Simulation summary

formula  space group  case  method  remark  formation energy [eV]
Ta3WMo8  P1  neutral Mo-site vacancy (site 7 of 8), supercell size: 24 atoms, reference: pure elements  HSE06  doubtful: it includes the strain energy of another functional's geometry  4.48
CaMg3O4  Pmmm  neutral O-site vacancy (site 3 of 3), supercell size: 32 atoms, reference: pure elements  SevenNet-l3i5 (machine-learned potential)  -  7.02
Ca2MnSnSe4  P2/m  neutral Sn antisite on the Se site (next to 3 Ca, 1 Mn and 2 Sn), supercell size: 32 atoms, reference: pure elements  PBEsol  -  3.22
ZrTiW2Si8  C222  neutral W-site vacancy, supercell size: 24 atoms, reference: pure elements  PBEsol  -  2.63
Cu7BiO12  Im-3  neutral C interstitial, 40-atom cell, from the pure elements  r²SCAN+D3(BJ)  -  -0.59
Mg2Zn5STe6  R3m  neutral Te-site vacancy (site 1 of 6), supercell size: 42 atoms, reference: pure elements  LDA  doubtful: it includes the strain energy of another functional's geometry  2.89
Cs2BaThS4  P2/m  neutral Ba-site vacancy, supercell size: 32 atoms, reference: pure elements  PBEsol  -  7.40
CdO (cadmium oxide)  P6_3mc  neutral O-site vacancy (site 2 of 2), 32-atom simulation cell, O-rich chemical potentials  r²SCAN+D3(BJ)  -  2.71